DFT results

* CoNiAl2 (space group P2_1), (100) facet, thickness t = 13.8 Å: MACE-MPA-0 (machine-learned potential) specific surface energy 1.92 J/m^2
* GaAl3N3P (space group P3m1), (11-20) surface, 6.6 Å film: MACE-MPA-0 (machine-learned potential) specific surface energy 1.07 J/m^2
* LiPd2Sb (space group Fm-3m), (110) facet, thickness t = 4.5 Å: DFT-PBE specific surface energy 0.64 J/m^2
* Pt3Ge2 (space group Cmcm), (100) facet, thickness t = 7.1 Å: PET-OMAD-S (machine-learned potential) specific surface energy 1.21 J/m^2
* wurtzite MgSe (space group P63mc), (11-20) surface, 10.5 Å film: DFT-r2SCAN (remark: doubtful: it includes the strain energy of another functional's geometry) specific surface energy 0.52 J/m^2
* orthorhombic IrSi, (001) facet, thickness t = 12.5 Å: MACE-MPA-0 (machine-learned potential) specific surface energy 2.11 J/m^2
* chalcopyrite BeSiN2 (space group I-42d), (110) facet, thickness t = 10.1 Å: SevenNet-0 (machine-learned potential) specific surface energy 2.24 J/m^2
* hcp Ni, (10-10) facet, thickness t = 4.3 Å: DFT-PBE specific surface energy 1.95 J/m^2; vs experimental value: Ni (Fm-3m): mean surface energy 1.94 J/m² (at melting point, in vacuum, zero creep)